Simulation summary

Compound & Space group & Functional & DOS near E_F (about ±0.2 eV) [states/eV per atom] & Average band velocity magnitude at E_F [10⁵ m/s] \\
\hline
β-tin Ge & I41/amd & GGA-PBEsol & 0.390 & 13.53 \\